crystal; space group; system; method; result
Na3CrH7; Cm; -; r2SCAN + spin-orbit coupling; "MCA constant 0.0065 MJ/m³; magnetic anisotropy ΔE 0.0045 meV per magnetic atom"
orthorhombic barium indate; -; Mg on the In site, Wyckoff position 4b at (0.25, 0.56, 0.03), most favourable chemical potential limit for the defect; r2SCAN with HSE06 band edges; "formation energy in the 0 charge state with the Fermi level at the valence band maximum 1.14 eV; formation energy in the -1 charge state with the Fermi level at the valence band maximum 1.73 eV"